molybdenum nitride MoN (Pnma, no. 62), O interstitial, most stable site, O takes a site of N and pushes that atom out, O next to 6 Mo and 4 N, host N displaced off the lattice sites | r2SCAN | nearest O–Mo separation: 2.23 Å | nearest O–N separation: 2.75 Å | d(O–V_N) with the vacancy at the nearest ideal N site: 0.05 Å
tetragonal (P42/nmc) Hf₀.₅Zr₀.₅O₂:Lu with Lu at a cation-site fraction of 6.25% and compensating V_O at an O-site fraction of 1.56%, clamped to the polar phase's (001) plane at 0% biaxial strain, in its own lowest orientation, one quasi-random Hf15Zr15Lu2O63 cell | LDA (remark: not checked against measurements; the tetragonal cell is distorted, and is tetragonal only on average) | intermediate edge length of the pseudocubic cell: 5.019 Å
monoclinic Ga₂O₃, O-site N neighboring a Ga vacancy, on the Ga site with 4 O neighbours at a mean 1.84 Å and the O site with 3 Ga neighbours at a mean 1.87 Å, net spin 0 μB at charge +2 and 1 μB at charge +1 | r2SCAN (remark: one charge is never the lowest (negative U); the same atoms are lower as another defect; it has rearranged away from the named sites; from an extrapolated curve; such barriers missed their lab check, and real ones can be far lower) | height of the crossing point above the initial-state minimum in the configuration coordinate diagram, electron capture at q = +2: 0.00 eV | Marcus barrier height for electron trapping at the defect with charge +2: 0.00 eV
aqueous conversion of [Co(C5H7O2)2(H2O)2] (octahedral, quartet, ligand bound by 4 carbonyl O) to [Co(C5H7O2)2(H2O)] (trigonal bipyramidal, quartet, ligand bound by 4 carbonyl O), balanced by liquid water; ligand, in any protonation state: acetylacetonate | LC-ωPBE-D3(BJ)/SMD//B3LYP-D4 with no outer waters (remark: not checked against measurements) | ΔG° at 25 °C: 8.7 kJ mol⁻¹
bare (10-10)-oriented AlN surface, ordered monolayer of the carboxylic acid C7H5F9O2 (R-COOH → RCOO* + H*, R = 1H,1H,2H,2H-perfluorohexyl, H* on a surface anion), 3.24 molecules per nm², 1 per cell | optB88-vdW on rev-vdW-DF2 geometries (remark: not checked against measurements) | reaction energy per molecule relative to the uncoated surface and gas-phase molecules (negative = favorable): -5.45 eV
4H-SiC (P6₃mc, no. 186), C-site Cl neighboring Si-site vanadium, on the hexagonal site of C and the hexagonal site of Si, net spin 2 μB at charge 0 and 3 μB at charge -1, in a metastable form at charge 0 | DD-r2SCAN (remark: the spin is unsure; depends on the cell's size) | (0/−) defect level above the top of the valence band: 2.96 eV | (0/−) defect level below the bottom of the conduction band: 0.54 eV
α-cristobalite SiO₂(101) slab with 4.9 single Si–OH groups per square nanometer of surface, reaction O-H* + SiH3Me → O-SiH2Me* + H2 (first ligand exchange), 1.63 nm² cell | HSE06-D3(BJ)//r2SCAN+rVV10 (remark: r2SCAN+rVV10 missed its lab check on barriers) | barrier height ΔE‡ referenced to the adsorbed reactant state: 1.66 eV | relative energy of the TS (separated reactants = 0): 1.29 eV | reverse barrier from the adsorbed products: 2.26 eV | overall barrier height including desorption, max(Ej − Ei) over all states i and later states j: 1.66 eV
titanium silicide TiSi₂ (Fddd, no. 70), C54 structure, axes b < a < c, in uniaxial strain normal to (010), lateral lattice held | PBEsol (remark: past the first instability in r2SCAN) | σ_true (tension, ε = 18%): 30.1 GPa | σ_true (tension, ε = 21%): 30.2 GPa | σ_true (tension, ε = 24%): 29.6 GPa | σ_true (tension, ε = 27%): 28.8 GPa
an extra Ag atom in amorphous SiOₓ with x = 1.5, charge 0, mean over cells | r2SCAN+rVV10 on r2SCAN geometries (remark: not checked against measurements; the glass is a bond-switching model; charge or spin leaves the guest in some cells) | Em for migration 10 Å away from the lowest-energy site: 1.09 eV
amorphous In-Zn oxide (In:Zn = 2:1), In atom (bonded to 5 O; to 6 O without the defect; 2.24 Å from the defect) at an O vacancy with one H 3.8 Å away (charge -1; as H on metal; the missing O was bonded to 3 In and 1 Zn; the metals nearest to the vacant site are Zn at 1.8 Å, In at 1.8 Å, In at 2.2 Å, Zn at 2.9 Å and In at 3.2 Å) | HSE06 on r2SCAN geometries (remark: such values missed their lab check, which had only other elements; a learned potential made the glass; it may ionize in a larger cell; metals trap two of the electrons, and in HSE06 such forms are almost never as stable as charge +1) | C_Q (e²qQ/h) of ¹¹⁵In: 271 MHz
Y–O bond cleavage in YF₂(H₂O)-OY(OH)₂(H₂O) (a cluster model of Y₂O₃) by H₃PO₄ in aqueous solution, 3 further explicit waters, etchant at 1 mol/L, a path on which the metal first binds the new group | ωB97M-V/C-PCM//B3LYP-D4 (remark: this method missed its lab check; in ωB97M-V/SMD it lies below a neighboring minimum, so is no barrier from that side; includes the metal's uptake of water; the metal may hold too few waters; forms with a further bridge, which can be much lower, were left out) | free energy at 25 °C of the third activated complex (cleavage of the Y-O bond) with the separated reactants taken as zero: -197.0 kJ mol⁻¹
interstitial O near the interface of GeO2 on Ge(001), 1.2 Å into the Ge from interface 1, bonded to 2 Ge at charge 0, bonded to 2 Ge at charge -2 | HSE06 (remark: one site in one model; one charge is only metastable; its rebonding leaves an atom further out short of a bond; not converged with the cell's size; its depth differs with its charge; this method missed its lab check) | Fermi energy relative to the Ge VBM at which charge states 0 and -1 are equally stable: 1.60 eV | E_CBM(Ge) − ε(0/-1): -0.93 eV | Et − Ev (0/-1), a-GeO₂: 5.15 eV | (0/-1) charge transition level below the CBM of amorphous GeO₂: 0.04 eV | Fermi energy relative to the Ge VBM at which charge states 0 and -2 are equally stable: 1.05 eV | E_CBM(Ge) − ε(0/-2): -0.38 eV
nickel silicide Ni₃Si (Pm-3m, no. 221), V_Ni migration, self-diffusion | optB86b-vdW on r2SCAN geometries (remark: not checked against measurements; an upper bound; activation energies built on it missed their lab check) | migration energy for three-dimensional diffusion: 1.02 eV
Si(110), with one H on each top Si atom, reaction Si-H* + Si2Cl6 → Si-Si(SiCl3)Cl2* + HCl (ligand exchange on a hydrogen-ended surface; SiCl3 = trichlorosilyl), 1.25 nm² cell | HSE06-D3(BJ)//r2SCAN+rVV10 with a ωB97M-V cluster correction (remark: not checked against measurements) | pre-reaction adsorption energy (negative = energetically favorable): -0.52 eV | reaction energy from separated reactants to separated products: 0.62 eV | reaction energy ΔEr before product desorption, referenced to the separated reactants: 0.42 eV | ΔE for desorption of the volatile product: 0.20 eV
uncovered, distorted (100) face of TaN in its cubic phase, surface N atom (bonded to 5 Ta, and to Mo of the adsorbate; 0.6 Å below the adsorbate-free surface's top heavy atom) beside intact adsorbed MoCl5, coverage 0.65 per nm² | r2SCAN on r2SCAN+rVV10 geometries (remark: the thin slab distorts; the surface is metastable, as it has a lower form; may be in another magnetic state) | ground-state QTAIM charge of N: -1.75 e | N Bader charge (core-hole state, incl. hole charge): -1.45 e
wurtzite GaN (P6₃mc, no. 186), N-site As neighboring the Li interstitial, charge +1, atom: Ga with 3 N at 1.89 to 1.99 Å, 1 As at 2.28 Å and 1 Li at 2.36 Å, 2.3 Å from the defect | HSE06 ΔSCF on r2SCAN geometries (remark: such values missed their lab check, which had only other elements) | Ga 2p core-level shift relative to the perfect crystal: 0.51 eV
Ru(CH2CHCHCH2)(CO)3 adsorbed on Ru(0001) precovered with 10.1 H per nm², 1.59 nm² cell | optB88-vdW//rev-vdW-DF2 (remark: the same calculation in rev-vdW-DF2 missed its lab check on clean surfaces; a ligand is bound by another atom than usual; the search may have missed a lower arrangement of the layer) | adsorption energy (negative values indicate binding): -3.27 eV | change in adsorption energy relative to the clean surface (positive = weaker binding): 0.74 eV
amorphous Ga-Zn oxide (Ga:Zn = 1:5), Zn atom (bonded to 4 O; 1.98 Å from the defect) at an O vacancy holding one H (charge +1; as H on metal; the missing O was bonded to 1 Ga and 3 Zn; nearest metals Zn at 1.9 Å, Ga at 2.0 Å, Zn at 2.0 Å, Zn at 2.4 Å and Zn at 3.1 Å) | LAK on r2SCAN geometries (remark: such values missed their lab check; a learned potential made the glass; the sign means little, as η is near 1) | QCC C_Q for Zn-67: -19.8 MHz
bare Rh(111), ordered monolayer of the sulfonic acid C4H10O3S (R-SO3H → RSO3* + ½ H2, R = butyl) | rev-vdW-DF2 (remark: this kind of calculation missed its lab check) | energetically most favorable coverage on a per-molecule basis (out of 3.22, 4.02 and 4.6): 3.22 molecules/nm²
monoclinic HfO₂ (P2₁/c, no. 14), O-site C neighboring Hf-site Si, on the O site with 4 Hf neighbours at a mean 2.20 Å, net spin 1 μB at charge +1 and 0 μB at charge 0 | DD-r2SCAN (remark: it has rearranged away from the named sites; one charge is never the lowest (negative U); such values missed their lab check) | Franck–Condon energy EFC in final charge state +1, from the ground-state geometry of initial charge state 0: 1.27 eV | Huang–Rhys factor for lattice relaxation after the charge-state change 0 → +1, evaluated in charge state +1: 33 | accepting-mode phonon energy ħΩ for charge state +1, along the +1/0 configuration coordinate: 33 meV | Franck–Condon energy EFC in final charge state 0, from the ground-state geometry of initial charge state +1: 1.19 eV | Huang–Rhys factor for lattice relaxation after the charge-state change +1 → 0, evaluated in charge state 0: 33 | accepting-mode phonon energy ħΩ for charge state 0, along the +1/0 configuration coordinate: 31 meV
InGaZnO4 (P2/m), Ga on Zn's site next to a vacancy of In, with its cations ordered, on the In site with 6 O neighbours at a mean 2.19 Å, net spin 1 μB at charge -1 and 0 μB at charge -2 | r2SCAN (remark: such barriers missed their lab check, and real ones can be far lower) | height of the crossing point above the initial-state minimum in the configuration coordinate diagram, electron capture at q = -1: 0.17 eV
ordered Hf₀.₅Zr₀.₅O₂ (Pc, no. 7), Zr-site La neighboring Hf-site Sc, polar orthorhombic phase, Hf and Zr in alternate (001) planes, charge -1, spin 1/2, about C1 symmetry, nucleus: Zr with 7 O at 2.03 to 2.28 Å, 2.09 Å from the atom with the most spin | PBEsol on HSE06 geometries (remark: this charge is never the stable one; the isotropic part is numerically unsure by about 3 MHz; the isotropic part lacks core polarization) | a_iso(⁹¹Zr): 10.8 MHz
amorphous mixed oxide of indium, gallium and zinc in the atomic proportions 3:2:1, O atom (bonded to 3 In at 2.06 to 2.13 Å), defect-free, quenched sample 8 | LAK on r2SCAN geometries (remark: such values missed their lab check; a learned potential made the glass) | C_Q(¹⁷O): 4.19 MHz
free-standing ZrO₂ slab (parent phase: polar orthorhombic Pca21, orientation: (111), cation layers: 6), polar axis c, with 1 × (OH⁻ added on the positive face and H⁺ added on the negative face), doped with 1 Al for Zr and 1 interstitial H per 46 Å² cell, dopants in the outermost cation layer at the polarization's negative face | r2SCAN+rVV10 (remark: not checked against measurements; includes a lasting rearrangement of the host) | dopant-induced mean bond-vector change of cation layer 1 (layers counted from the polarization's positive face): 0.00 Å | dopant-induced mean bond-vector change of cation layer 2 (layers counted from the polarization's positive face): 0.00 Å | dopant-induced mean bond-vector change of cation layer 3 (layers counted from the polarization's positive face): 0.01 Å | dopant-induced mean bond-vector change of cation layer 4 (layers counted from the polarization's positive face): 0.02 Å | dopant-induced mean bond-vector change of cation layer 5 (layers counted from the polarization's positive face): 0.13 Å | dopant-induced mean bond-vector change of cation layer 6 (layers counted from the polarization's positive face): 0.76 Å
CuAu-I ordered In₀.₅Ga₀.₅As, Ga-site Zn neighboring the H interstitial, In and Ga in alternate (001) planes (the real alloy is mostly random), charge 0, atom: Zn with 3 As at 2.39 to 2.42 Å, part of the defect | PBEsol ΔSCF on r2SCAN geometries (remark: such values missed their lab check, which had only other elements; one k-point can split like atoms by about 0.3 eV) | Zn 2p XPS chemical shift vs. Zn on the Ga site (q = -1): 0.63 eV
amorphous mixed oxide of indium, gallium and zinc in the atomic proportions 1:2:1, O atom (bonded to 1 In, 1 Ga and 2 Zn; 3.74 Å from the defect) at an O vacancy (charge 0; the missing O was bonded to 1 In and 2 Zn; nearest metals Zn at 1.6 Å, In at 1.6 Å, Zn at 1.9 Å, Ga at 3.4 Å and Ga at 3.6 Å) | LAK on r2SCAN geometries (remark: such values missed their lab check; a learned potential made the glass) | C_Q(¹⁷O): 1.01 MHz
substrate-free ZrO₂ film 6 cation layers thick, cut parallel to the (-111) plane of the monoclinic P21/c crystal, with 2 H2O taken up on each face, doped with 1 La for Zr and 1 interstitial H per 44 Å² cell, dopants in the outermost cation layer | one-shot HSE06 on r2SCAN+rVV10 orbitals and geometries (remark: the same calculation in r2SCAN+rVV10 missed its lab check) | E_seg(La) relative to mid-slab sites (negative if the segregated site is preferred): -1.647 eV per La
vanadium nitride V₂N (P-31m, no. 162), vacancy-mediated Ta diffusion, on V's site, paired with a vacancy of V | r2SCAN | tantalum Bader net charge in the minimum-energy state: 0.94 e | local magnetic moment on Ta in the most stable configuration: 0 μ_B | ground-state relaxation volume: 1.7 Å³ | shortest Ta–N interatomic distance in the most stable configuration: 2.02 Å
adsorbate-free (1-102) surface of alpha-phase Al₂O₃, etch step *AlBr + HBr(g) → *AlBr-Br + H (on 1 O), where Br is shared with Al (HBr splitting its H-Br bond; once the site has reacted with 1 HBr), 1.22 nm² cell | r2SCAN+rVV10 | dipole moment change Δμz per cell (z pointing out of the surface, after minus before the step, any volatile product removed): 0.25 e Å
tungsten interstitial in amorphous Si₄O₅N₂, charge 0, mean over cells' lowest sites | r2SCAN (remark: this method missed its lab check; a learned potential made the glass) | minimum interatomic distance to W: 1.98 Å
t-ZrO₂ (space group P42/nmc) with 3.12% Mg on cation sites, 1.56% compensating V_O and 1.56% uncompensated V_O, each per O site, stress-free, one quasi-random Zr31MgO62 cell | HSE06 on r2SCAN+rVV10 geometries (remark: not checked against measurements) | HOMO offset relative to the polar orthorhombic Pca2_1 phase, with levels aligned at the anions: 0.59 eV | lowest unoccupied level relative to that of the polar Pca21 phase, aligned at the anions: 0.20 eV
S substituted for the threefold N of a dangling bond backed by two Ga and one Al, near the interface of SiO₂ with the polar faces of Al₀.₂₅Ga₀.₇₅N, 1.1 Å into the Al0.25Ga0.75N from interface 2, the N face, (000-1), of Al0.25Ga0.75N against SiO2 | HSE06 (remark: one site in one model; not checked against measurements) | passivation reaction energy (negative if exothermic) exchanging atoms with orthorhombic S8 and N2 molecules (Fermi level at mid-gap of Al0.25Ga0.75N): -1.51 eV